[r2SCAN] Rh2 Sr3 [P4/mbm]: elastic shear modulus = 18 GPa, elastic modulus (E) = 46 GPa
[r2SCAN] Ba6 Pd24 Rh1 Y6 Zn8 [Pm-3m]: incompressibility = 82 GPa